ZnSnF₆ (zinc hexafluorostannate) (Fm3̄m, #225) by r²SCAN => heat of formation -2.67 eV/atom
Nb5MoGeSb (Pmm2) by r²SCAN => cell volume per atom 17.4 Å^3/atom
TiNF (Pmn21), no spin by r²SCAN => heat of formation -2.45 eV/atom
Cu₅InZnZr₃ (R3m, #160) by r²SCAN => incompressibility 130 GPa